Compound  Case  Theory  Remark  Mean length of the stretching bonds [Å]
amorphous SiO$_2$ with a surface OH density of 4.1 nm⁻²  band of the symmetric Ru-C stretch of CH bonded to two C and Ru (mixed with the Ru-O stretch of OH bonded to Ru and Si; one mode per cell) at the reacting site before the step O-H* + O-Ru(C5H5)* → (O)2Ru* + CpH (earlier: RuCp2 binds at O-H and loses Cp as CpH), in-plane cell area of 1.5 nm²  GGA-PBEsol  one small patch, and a learned potential made the glass  2.094